First-principles data

formula, method, remark, result
"amorphous arsenic-antimony-tellurium-selenium (43 at.% As, 10 at.% Sb, 30 at.% Te and 17 at.% Se)", r²SCAN, a learned potential made the glass, ε_s 24.7
a-Hf-Zr-Lu-Al-O (cation ratio Hf:Zr:Lu:Al = 71:11:10:8), r²SCAN, a learned potential made the glass, ε_s 17.5
amorphous Hf/Al-doped ZrO₂ (15 cation % Hf and 9 cation % Al), r²SCAN, a learned potential made the glass, ε_s 22.6
a-Zr-Y-O (cation ratio Zr:Y = 56:44), r²SCAN, a learned potential made the glass, ε_s 21.2
"amorphous silicon-antimony-tellurium-selenium (8 at.% Si, 9 at.% Sb, 63.1 at.% Te and 19.9 at.% Se)", r2SCAN+D3, a learned potential made the glass, calculated electronic gap not counting tail states 1.05 eV
amorphous silicon-tellurium (45 at.% Si and 55 at.% Te), r²SCAN, a learned potential made the glass, ε_s 11.0
amorphous Zn42Ga30Sn14W14 oxide, r²SCAN, a learned potential made the glass, ε_s 12.0
amorphous Ge64Ga25Zn11 oxide, r2SCAN+rVV10, a learned potential made the glass, ρ 4.457 g/cc; Young modulus 67.1 GPa; average cation CN 4.32; mean nearest-neighbour bond distance 1.825 Å; formation energy relative to the pure elements -1.75 eV atom⁻¹
a-Al₂₉.₆La₁₄.₆O₃₄.₆N₂₁.₂, r2SCAN with HSE06's shift, a learned potential made the glass, calculated Tauc band gap 4.02 eV; real part of the refractive index at 633 nm 2.039
a-Al-Mg-Ti-O (cation ratio Al:Mg:Ti = 57:35:8), r²SCAN, a learned potential made the glass, ε_s 10.6
"a-Si₀.₇₇₈N₀.₂₂₂:H (19 at.% H, mass density 2.310 g cm⁻³)", r²SCAN, a learned potential made the glass, ε_s 11.3
a-Ta-Ti-O (cation ratio Ta:Ti = 62:38), r²SCAN, a learned potential made the glass, ε_s 22.2
a-Hf-Ta-Al-Sc-O (cation ratio Hf:Ta:Al:Sc = 30:29:25:16), r²SCAN, a learned potential made the glass, ε_s 15.8
a-B-Ca-O (cation ratio B:Ca = 55:45), r2SCAN with HSE06's shift, a learned potential made the glass, calculated Tauc band gap 6.74 eV; real part of the refractive index at 633 nm 1.649
a-Hf-Ge-Nb-Si-O (cation ratio Hf:Ge:Nb:Si = 54:21:16:9), r²SCAN, a learned potential made the glass, ε_s 14.3
a-Al-Si-Y-O (cation ratio Al:Si:Y = 40:30:30), r2SCAN+rVV10, a learned potential made the glass, ρ 3.637 g/cc; Young modulus 112 GPa; average cation CN 4.94; mean nearest-neighbour bond distance 1.973 Å; formation energy relative to the pure elements -3.34 eV atom⁻¹
"amorphous germanium-tellurium-selenium (33 at.% Ge, 34 at.% Te and 33 at.% Se)", r2SCAN with HSE06's shift, a learned potential made the glass, real part of the refractive index at 1550 nm 3.370
a-Si-Al-Y-O (cation ratio Si:Al:Y = 58:37:5), r2SCAN+rVV10, a learned potential made the glass, ρ 2.592 g/cc; Young modulus 85.5 GPa; average cation CN 4.22; mean nearest-neighbour bond distance 1.737 Å; formation energy relative to the pure elements -3.06 eV atom⁻¹
amorphous B56H33Si11 at 1.923 g/cm³, r2SCAN with HSE06's shift, a learned potential made the glass; this method failed a lab check: refractive index, real part of the refractive index at 633 nm 2.929
"amorphous silicon-arsenic-selenium (16 at.% Si, 45 at.% As and 39 at.% Se)", r2SCAN+rVV10, a learned potential made the glass, ρ 4.031 g/cc; Young modulus 18.8 GPa; mean coordination 2.77; mean nearest-neighbour bond distance 2.399 Å; formation energy relative to the pure elements -0.120 eV atom⁻¹
a-Al-Sn-In-Ga-O (cation ratio Al:Sn:In:Ga = 31:30:24:15), r2SCAN with HSE06's shift, a learned potential made the glass, real part of the refractive index at 633 nm 1.935
a-Zr₁₅.₁Hf₁₀.₄Si₇Sr₆.₂O₄₁.₇N₁₉.₆, r2SCAN with HSE06's shift, a learned potential made the glass, calculated Tauc band gap 3.73 eV; real part of the refractive index at 633 nm 2.181
"amorphous germanium-tellurium-sulfur (32 at.% Ge, 53 at.% Te and 15 at.% S)", r2SCAN with HSE06's shift, a learned potential made the glass, real part of the refractive index at 1550 nm 4.109
"amorphous germanium-antimony-selenium (31 at.% Ge, 12 at.% Sb and 57 at.% Se)", r²SCAN, a learned potential made the glass, ε_s 17.0
"amorphous indium-germanium-tellurium (15 at.% In, 21 at.% Ge and 64 at.% Te)", r2SCAN with HSE06's shift, a learned potential made the glass, real part of the refractive index at 1550 nm 4.383
amorphous Na-doped SiO₂ (15 cation % Na), r²SCAN, a learned potential made the glass, ε_s 4.32
"amorphous iron-molybdenum-boron-phosphorus alloy (71 at.% Fe, 6 at.% Mo, 5 at.% B and 18 at.% P)", r²SCAN, a learned potential made the glass, ρ 7.277 g/cc; mean coordination 12.1; mean nearest-neighbour bond distance 2.551 Å; formation energy relative to the pure elements -0.0838 eV atom⁻¹
"amorphous cobalt-boron-phosphorus alloy (81 at.% Co, 9 at.% B and 10 at.% P)", r²SCAN, a learned potential made the glass, ρ 8.260 g/cc; mean coordination 12.2; mean nearest-neighbour bond distance 2.448 Å; formation energy relative to the pure elements -0.0113 eV atom⁻¹
a-Hf-Pb-Ti-O (cation ratio Hf:Pb:Ti = 72:20:8), r²SCAN, a learned potential made the glass, ε_s 19.5
amorphous Si39As15Se46, r2SCAN with HSE06's shift, "a learned potential made the glass; this method failed a lab check: Tauc gap, between like materials", calculated Tauc band gap 1.96 eV
amorphous Al35Hf23Lu23Ti19 oxide, r²SCAN, a learned potential made the glass, ε_s 15.1
a-Sn-In-W-O (cation ratio Sn:In:W = 65:29:6), r²SCAN, a learned potential made the glass, ε_s 17.4